First-principles data

* reaction Ru(dmpd)2* + O* → Ru(CH3C(CH2)CHC(CH2)CH2)(dmpd)* + OH* on Ru(10-15) precovered with 5.9 O per nm², 1.69 nm² cell, dmpd: 2,4-dimethylpentadienyl: rev-vdW-DF2 (remark: the layer rearranges into a higher form than its reference, and a lower one may exist; the search may have missed a lower arrangement of the layer) C-H separation at the saddle point for the dissociating bond 1.39 Å, forming H-O bond distance at the TS 1.19 Å, TS imaginary mode frequency with a frozen slab (absolute value) 1264 cm⁻¹, Q$_{ads}$^TS (Bader, net) -0.79 e, zero-point energy correction to the forward activation energy -0.11 eV
* loss of one H atom from adsorbed N(CH$_3$)$_2$ to the Al/Ru-terminated RuAl(110) surface, leaving CH$_3$NCH$_2$* and H*: rev-vdW-DF2 C-H separation at the saddle point for the dissociating bond 1.50 Å, TS imaginary mode frequency with a frozen slab (absolute value) 811 cm⁻¹, Q$_{ads}$^TS (Bader, net) -0.78 e, zero-point energy correction to the forward activation energy -0.12 eV
* the reaction Rh(EtCp)(chd)* → Rh(cyclo[CH2CHCHCHCHCH])(EtCp)* + H* on Rh(111) precovered with 7.6 CO per nm², 1.57 nm² cell, chd: 1,3-cyclohexadiene: rev-vdW-DF2 C-H separation at the saddle point for the dissociating bond 1.57 Å, TS imaginary mode frequency with a frozen slab (absolute value) 481 cm⁻¹, Q$_{ads}$^TS (Bader, net) 0.84 e, zero-point energy correction to the forward activation energy -0.09 eV
* CH$_3$C(CH)CH* dissociating to CH$_3$C(C)CH* + H* on Al/Cu-terminated θ-CuAl$_2$(101): rev-vdW-DF2 C-H separation at the saddle point for the dissociating bond 1.63 Å, TS imaginary mode frequency with a frozen slab (absolute value) 1075 cm⁻¹, Q$_{ads}$^TS (Bader, net) -2.64 e, zero-point energy correction to the forward activation energy -0.20 eV
* the reaction Mo((CH3)3CN)2(N(CH3)2)2* → Mo((CH3)3CN)2(CH3NCH2)(N(CH3)2)* + H* on Mo(321) precovered with 5.4 Al per nm², 1.67 nm² cell: rev-vdW-DF2 C-H separation at the saddle point for the dissociating bond 1.44 Å, TS imaginary mode frequency with a frozen slab (absolute value) 660 cm⁻¹, Q$_{ads}$^TS (Bader, net) -2.17 e, zero-point energy correction to the forward activation energy -0.17 eV
* the reaction Co(iPr-dad)2* → Co(CH3CH(CH3)NCHCNCH(CH3)CH3)(iPr-dad)* + H* on Si-terminated CoSi2(111) precovered with 4.0 CH3 per nm², 1.49 nm² cell, iPr-dad: 1,4-diisopropyl-1,4-diazabutadiene: rev-vdW-DF2 (remark: the layer rearranges into a higher form than its reference, and a lower one may exist) C-H separation at the saddle point for the dissociating bond 1.51 Å, TS imaginary mode frequency with a frozen slab (absolute value) 829 cm⁻¹, Q$_{ads}$^TS (Bader, net) -0.44 e, zero-point energy correction to the forward activation energy -0.20 eV
* reaction Sc(Me-amd)3* → Sc(CH3NC(CH3)NCH2)(Me-amd)2* + H* on Al/Sc-terminated Al3Sc(111) precovered with 10.3 Sc per nm², 2.03 nm² cell, Me-amd: N,N'-dimethylacetamidinate: rev-vdW-DF2 (remark: the barrier may be too high, as the path starts above the reactants' lowest state; the surface itself rearranges) C-H separation at the saddle point for the dissociating bond 1.49 Å, TS imaginary mode frequency with a frozen slab (absolute value) 1005 cm⁻¹, zero-point energy correction to the forward activation energy -0.14 eV
* CH$_3$CH(CH$_3$)OH* → CH$_3$C(CH$_3$)OH* + H* on acac-precovered Ir(111) (3.1 acac/nm²), 1.61 nm² cell, acac: acetylacetonate: rev-vdW-DF2 (remark: the layer has a lower arrangement that the search missed; the layer rearranges into a higher form than its reference, and a lower one may exist; the search may have missed a lower arrangement of the layer; a lower path, on which other bonds change too, may exist; the barrier may be too low, as DFT didn't follow the whole path) C-H separation at the saddle point for the dissociating bond 2.18 Å, TS imaginary mode frequency with a frozen slab (absolute value) 117 cm⁻¹, Q$_{ads}$^TS (Bader, net) 0.37 e, zero-point energy correction to the forward activation energy -0.18 eV
* reaction TiCp2* → Ti(cyclo[CCHCHCHCH])(Cp)* + H* on Si-terminated C49-TiSi2(021) (axes a < c < b): rev-vdW-DF2 (remark: the surface itself rearranges) C-H separation at the saddle point for the dissociating bond 1.48 Å, TS imaginary mode frequency with a frozen slab (absolute value) 606 cm⁻¹, Q$_{ads}$^TS (Bader, net) -0.06 e, zero-point energy correction to the forward activation energy -0.17 eV